* BaSn2Bi in R-3m: r²SCAN+rVV10 density 7.46 g/cm³, energy above competing phases 17 meV/atom, cohesive energy 3.46 eV/atom, states at Fermi level 0.42 per eV per atom
* Si9O4N7 in P21, (100) surface: DFT-r2SCAN (remark: may be polar) surface energy 2.45 J/m2
* Cs<sub>3</sub>Sr<sub>2</sub>Ni<sub>8</sub>Ge<sub>8</sub> in P4/mmm, tetragonal: r²SCAN+rVV10 net moment 0.00 μB/atom
* Fe2C7O7S2 in Pnma: DFT-HSE06 calculated least direct gap 3.60 eV
* BeIn<sub>2</sub>O<sub>4</sub> in Pnma, orthorhombic: the study of doping limits (r²SCAN, against HSE06's band edges) p-type doping limit above the valence-band top 1.12 eV, n-type doping limit below the conduction-band bottom -0.90 eV
* AgAs2O6 in C2/m: DFT-r2SCAN bulk modulus 137 GPa
* Li<sub>3</sub>InV<sub>2</sub>O<sub>8</sub> in P1, triclinic, neutral missing O atom (Va<sub>O</sub>): DFT-r2SCAN change of the net moment by a vacancy 0.00 μB
* Nb<sub>3</sub>B<sub>4</sub> (015) in Immm, orthorhombic: DFT-r2SCAN surface energy 2.93 J/m2
* SrYMgTaO<sub>6</sub> in Pc, monoclinic: DFT-HSE06 calculated least direct gap 6.09 eV, calculated band gap with spin-orbit coupling 5.97 eV
* RaLa<sub>24</sub>As<sub>23</sub> in C2, monoclinic: r²SCAN+rVV10 density 6.56 g/cm³, energy above competing phases 288 meV/atom, cohesive energy 5.09 eV/atom, states at Fermi level 0.54 per eV per atom
* HgZnBe2Te4 in I-4: DFT-r2SCAN net moment 0.00 μB/atom
* BaTaO<sub>2</sub>N in Cmc2<sub>1</sub>, orthorhombic: r²SCAN+rVV10 net moment 0.00 μB/atom